Simulation summary

| Formula | Space group | System | lab value | Theory | Remark | Ionization potential [eV] |
|---|---|---|---|---|---|---|
| AlGaNAs | #156 | (11-20)-oriented surface, film 3.5 angstroms in thickness | - | PBEsol | - | 5.4 |
| ordered GaAs0.8Sb0.2 | #8 | (010)-oriented surface, film 6.1 angstroms in thickness | - | HSE06@PBE | - | 5.2 |
| KO3Cl | - | (010) film, about 8 Å thick, with Se for the outermost O | - | LDA | - | 6.0 |
| cristobalite silica | #92 | (100)-oriented surface, film 7.6 angstroms in thickness | SiO2 (amorphous): ionisation energy = 9.4 eV | PBEsol | - | 8.0 |
| AlGa4InN6 | #8 | (010)-oriented surface, film 4.9 angstroms in thickness | - | PBE | - | 5.7 |
| hexagonal cadmium telluride | #186 | (10-10)-oriented surface, film 15.7 angstroms in thickness | CdTe (F-43m): ionisation energy = 5.9 eV (photoemission threshold) | PBEsol | - | 5.1 |
| ordered Sn0.5Ge0.5Se | #11 | ultrathin sheet, layer count 2 | - | rev-vdW-DF2 | - | 4.9 |
| GaAlN2 | Pmc21 | (010) surface, 5.4 Å film | - | PBE+D3(BJ) | - | 5.8 |
| InSbSe3 | - | ultrathin sheet | - | r2SCAN | doubtful | 6.0 |
| rock-salt scandium nitride | #225 | (001)-oriented surface, film 6.8 angstroms in thickness | - | HSE06+D3(BJ) | - | 4.0 |
| PtHfSSe3 | #8 | ultrathin sheet, layer count 2 | - | HSEsol | doubtful | 5.9 |
| Ge2SiC | #156 | (11-20)-oriented surface, film 3.5 angstroms in thickness | - | PBEsol | - | 4.8 |
| ordered Mg0.25Zn0.75O | #156 | (11-20)-oriented surface, film 4.9 angstroms in thickness | - | PBEsol+D3(BJ) | - | 5.9 |
| hexagonal gallium nitride | - | (10-10)-oriented surface, film 11.0 angstroms in thickness | GaN (P63mc): ionisation energy = 7.5 eV (p-type; sum of electron affinity and band gap) | r2SCAN | - | 5.9 |
| In2SeS | R3m | sheet, 1 layer | - | r²SCAN+D3(BJ) | doubtful | 6.5 |
| SiC3 | #160 | (11-20)-oriented surface, film 4.2 angstroms in thickness | - | r2SCAN | - | 4.8 |